Computed values

When AlH3(N(CH3)3) adsorbed on Al-terminated RuAl(100) precovered with 1.9 tmm per nm² (1.07 nm² cell, tmm: trimethylenemethane) is calculated with rev-vdW-DF2, the shortest bond between an Al atom of the adsorbate and an Al atom of the surface is 2.62 Å, the nearest surface Ru distance from adsorbate Al is 2.70 Å, the nearest surface Al distance from adsorbate H is 1.74 Å, the intra-adsorbate Al–N bond length is 2.12 Å, the maximum C–N bond distance in the adsorbate is 1.49 Å and the maximum Al–H bond distance in the adsorbate is 1.81 Å. When AlHBr$_2$ on the Al-terminated (110) surface of Al$_3$Ta is calculated with rev-vdW-DF2, the shortest bond between an Al atom of the adsorbate and an Al atom of the surface is 2.62 Å, the nearest surface Ta distance from adsorbate Al is 2.69 Å, the nearest surface Al distance from adsorbate Br is 2.75 Å, the nearest surface Al distance from adsorbate H is 1.76 Å, the intra-adsorbate Al–Br bond length is 2.42 Å and the intra-adsorbate Al–H bond length is 1.77 Å.